Computed values

formula  symmetry  functional  remark  mixing energy relative to SrTiO3 and BaTiO3 in the I4/mcm structure [meV/atom]
cubic BaSrTi2O6  Fm-3m  GGA-PBEsol  doubtful: it includes the strain energy of another functional's geometry  8.428